{"formula": "Ca2Ag7Al3", "sg": "No. 10", "case": "neutral Ca antisite on the Ag site (site 2 of 5), 24-atom cell, from the pure elements", "xc": "DFT-r2SCAN", "formation energy E_f [eV]": 0.46}
{"formula": "Cd6SnO8", "sg": "No. 225", "case": "neutral O self-interstitial, 30-atom cell, from the pure elements", "xc": "DFT-r2SCAN", "formation energy E_f [eV]": 1.60}
{"formula": "CuSO3", "sg": "C2/m", "case": "neutral O vacancy (3-fold site), 30-atom cell, from the pure elements", "xc": "HSE06+D3(BJ)", "remark": "doubtful: it includes the strain energy of another functional's geometry", "formation energy E_f [eV]": 3.10}
{"formula": "Nb2Ni2GeSi", "sg": "P4mm", "case": "neutral He interstitial, 24-atom cell, from the pure elements", "xc": "DFT-HSE06", "remark": "doubtful: it includes the strain energy of another functional's geometry", "formation energy E_f [eV]": 4.07}
{"formula": "SrPdNiSb2", "sg": "No. 129", "case": "neutral Ni vacancy, 30-atom cell, from the pure elements", "xc": "DFT-PBEsol", "formation energy E_f [eV]": 0.36}
{"formula": "In2Al6P5As3", "sg": "No. 156", "case": "neutral As antisite on the Al site (site 4 of 6), 64-atom cell, from the pure elements", "xc": "MACE-MPA-0 (machine-learned potential)", "formation energy E_f [eV]": 1.89}
{"formula": "cubic Laves phase ZrFe2", "case": "neutral Fe antisite on the Zr site, 24-atom cell, Fe-rich", "xc": "DFT-PBEsol", "formation energy E_f [eV]": 0.20}
{"formula": "TaNb2W5", "sg": "No. 139", "case": "neutral W vacancy (next to 4 Nb, 2 Ta and 2 W), 32-atom cell, from the pure elements", "xc": "DFT-PBEsol", "formation energy E_f [eV]": 3.59}
{"formula": "La2NiAg", "sg": "No. 11", "case": "neutral La self-interstitial, 32-atom cell, from the pure elements", "xc": "DFT-HSE06", "remark": "doubtful: it includes the strain energy of another functional's geometry", "formation energy E_f [eV]": 1.69}
{"formula": "Tl3CoCl5", "sg": "No. 140", "case": "neutral Cl vacancy (4-fold site), 36-atom cell, from the pure elements", "xc": "r²SCAN+rVV10", "remark": "doubtful: it includes the strain energy of another functional's geometry", "formation energy E_f [eV]": 2.93}
{"formula": "Zr6CoAs2", "sg": "No. 157", "case": "neutral As vacancy, 27-atom cell, from the pure elements", "xc": "SevenNet-l3i5 (machine-learned potential)", "formation energy E_f [eV]": 3.53}
{"formula": "Rh2CuAl", "sg": "No. 123", "case": "neutral Cu antisite on the Rh site, 32-atom cell, from the pure elements", "xc": "DFT-HSE06", "remark": "doubtful: it includes the strain energy of another functional's geometry", "formation energy E_f [eV]": 0.50}
{"formula": "ordered ZrBr2.5Cl0.5", "sg": "No. 38", "case": "neutral Zr vacancy, 32-atom cell, from the pure elements", "xc": "DFT (LDA)", "remark": "doubtful: it includes the strain energy of another functional's geometry", "formation energy E_f [eV]": 1.83}
{"formula": "PbPo", "sg": "Fm-3m", "case": "neutral H interstitial, 32-atom cell, Po-rich", "xc": "r²SCAN+rVV10", "formation energy E_f [eV]": 1.84}
{"formula": "Mn2TiCrTe6", "sg": "R3", "case": "neutral Mn vacancy (next to 1 Cr and 6 Te), 30-atom cell, from the pure elements", "xc": "PET-OMat-S (machine-learned potential)", "formation energy E_f [eV]": 0.49}
{"formula": "Y8SbAs3Te4", "sg": "R-3m", "case": "neutral Sb-on-Y antisite (next to 3 As and 3 Te), 32-atom cell, from the pure elements", "xc": "MACE-MPA-0 (machine-learned potential)", "formation energy E_f [eV]": 3.37}